First-principles data

Within r²SCAN, Cu self-diffusion along the Σ13 (320)[001] symmetric tilt grain boundary in fcc Cu (remark: this method missed its lab check) is found to have a vacancy migration barrier along [001] (Cu vacancy) of 0.46 eV and a migration energy of the Cu self-interstitial atom (SIA) in the [001] direction of 0.51 eV.